AbA-BcB-AbA-BcB-CaC-AbA-stacked 6L MoS2, atomic planes listed from the bottom, A/B/C for anions and a/b/c for cations / HSE06 on r2SCAN+rVV10 geometries (remark: not checked against measurements) / share of the valence band maximum on layer 6 from the bottom: 12 % / conduction band minimum relative to the vacuum above (at K): -4.372 eV / share of the conduction band minimum on layer 1 from the bottom: 0.00 % / share of the conduction band minimum on layer 2 from the bottom: 0.00 % / share of the conduction band minimum on layer 3 from the bottom: 100 % / share of the conduction band minimum on layer 4 from the bottom: 0.00 %